We ran HSE06 on r2SCAN geometries on an O atom (bonded to 2 In, 1 Ga and 1 Zn; 2.84 Å from the defect) at an O vacancy holding one H (charge -1; as H on metal; the missing O was bonded to 3 In and 1 Zn; nearest metals In at 2.1 Å, Zn at 2.3 Å, In at 2.5 Å, In at 2.8 Å and Ga at 3.0 Å) in a-InGaZnO$_4$ (remark: such values missed their lab check; a learned potential made the glass; it may ionize in a larger cell; metals trap two of the electrons, and in HSE06 such forms are almost never as stable as charge +1; includes a lasting rearrangement of the glass) and found that its oxygen-17 quadrupolar coupling C_Q is 2.18 MHz.